Simulation summary

- gaseous Zr(OMe)2(SMe), name: (methanethiolato)dimethoxozirconium: ωB97M-V//ωB97X-D3(BJ) (remark: not checked against measurements) adiabatic IE 6.03 eV
- gaseous TiCl3Br, name: bromotrichlorotitanium: CCSD(T)//ωB97X-D3(BJ) (remark: not checked against measurements) adiabatic IE 10.86 eV
- gaseous Mo(OEt), name: ethoxomolybdenum: r²SCAN-D4//ωB97X-D3(BJ) (remark: not checked against measurements) adiabatic IE 7.05 eV, vertical first electron affinity 0.43 eV, adiabatic electron affinity 0.48 eV, VDE (anion) 0.50 eV
- gaseous PHCl2, name: dichlorophosphine: B2GP-PLYP-D3(BJ)//ωB97X-D3(BJ) (remark: not checked against measurements) adiabatic IE 9.54 eV, adiabatic electron affinity 1.33 eV, VDE (anion) 3.73 eV
- gaseous Ru(CO)2(CNMe), name: dicarbonyl(methyl isocyanide)ruthenium: ωB97M-V//ωB97X-D3(BJ) (remark: not checked against measurements; unsure, as CCSD(T) disagrees) adiabatic IE 6.24 eV
- gaseous Ta(OH), name: hydroxotantalum: ωB97M-V//ωB97X-D3(BJ) (remark: not checked against measurements; a ground state's spin is unsure) adiabatic IE 6.95 eV
- gaseous IrFCl2, name: dichlorofluoroiridium: PBE0-D3(BJ)//ωB97X-D3(BJ) (remark: not checked against measurements; a ground state's spin is unsure) adiabatic IE 9.76 eV
- gaseous SF2Cl, name: chlorodifluorosulfur: r²SCAN-D4//ωB97X-D3(BJ) adiabatic IE 8.32 eV
- gaseous CF3CHI: ωB97M-V//ωB97X-D3(BJ) (remark: not checked against measurements) adiabatic IE 8.88 eV
- gaseous PI3, name: phosphorus triiodide: CCSD(T)//ωB97X-D3(BJ) (remark: not checked against measurements) adiabatic IE 8.67 eV, vertical first electron affinity 1.08 eV, adiabatic electron affinity 2.00 eV, VDE (anion) 2.91 eV
- gaseous RuMeCl, name: chloro(methyl)ruthenium: CCSD(T)//ωB97X-D3(BJ) (remark: not checked against measurements; a ground state's spin is unsure) adiabatic IE 8.21 eV, vertical first electron affinity 2.05 eV, adiabatic electron affinity 2.15 eV
- gaseous FeMe2, name: dimethyliron: CCSD(T)//ωB97X-D3(BJ) (remark: not checked against measurements; spin-contaminated) adiabatic IE 7.93 eV, vertical first electron affinity 0.84 eV, adiabatic electron affinity 0.90 eV, VDE (anion) 0.85 eV